DFT results

Within PBEsol, LaLuO6Sc2 (P4/mmm, No. 123) is found to have a harmonic average of the effective mass of holes over crystal directions of 0.671 m₀.

FPSn2 (Pmn21, No. 31) was studied in optB88-vdW, where its harmonic average of the effective mass of holes over crystal directions equals 0.642 m₀.

Within PBEsol, KLaO6Ti2 (Amm2, No. 38) is found to have a harmonic average of the effective mass of holes over crystal directions of 1.252 m₀.

Within LAK, an atomically thin sheet of silicon phosphide (isotropic in-plane strain of +2%) is found to have a harmonic average of the effective mass of holes over crystal directions of 1.355 m₀.

Within PBEsol, ordered Sn0.25Ge0.75O2 (Cmmm, No. 65) (-4.5% strain along [001], no Poisson relaxation) is found to have a harmonic average of the effective mass of holes over crystal directions of 1.377 m₀.

GaAl4As5 (R3m) was studied in PBE, where its harmonic average of the effective mass of holes over crystal directions equals 0.183 m₀.

AlBi2O6Sc (P4/mmm, No. 123) (pressurized to 8 GPa) was studied in PBE (remark: doubtful), where its harmonic average of the effective mass of holes over crystal directions equals 1.445 m₀.

Within r²SCAN, LiMgP (P-62m, No. 189) is found to have a harmonic average of the effective mass of holes over crystal directions of 0.375 m₀.